Simulation summary

[r²SCAN] Sc₃RhGa₂ (P4/mmm) (remark: metallic, and in good metals electrons carry most of the heat): ratio of bulk modulus to shear modulus = 2.61, longitudinal wave velocity = 5.13 km/s, transverse speed of sound = 2.58 km/s, mean sound velocity vm = 2.90 km/s, TD = 329 K, minimum lattice thermal conductivity = 0.84 W/m·K
[r²SCAN] Pt₄Cu₃Ge (I4/mmm) (remark: metallic, and in good metals electrons carry most of the heat): ratio of bulk modulus to shear modulus = 3.40, longitudinal wave velocity = 4.34 km/s, transverse speed of sound = 1.99 km/s, mean sound velocity vm = 2.25 km/s, TD = 279 K, minimum lattice thermal conductivity = 0.81 W/m·K
[r²SCAN+rVV10] BiCdSe2Br (Pnma): ratio of bulk modulus to shear modulus = 2.37, longitudinal wave velocity = 3.07 km/s, transverse speed of sound = 1.59 km/s, mean sound velocity vm = 1.78 km/s, TD = 177 K, minimum lattice thermal conductivity = 0.39 W/m·K
[r²SCAN+rVV10] C₂₅H₃₁O₂Rh (P1): ratio of bulk modulus to shear modulus = 1.91, longitudinal wave velocity = 3.69 km/s, transverse speed of sound = 2.05 km/s, mean sound velocity vm = 2.28 km/s, TD = 334 K, minimum lattice thermal conductivity = 1.0 W/m·K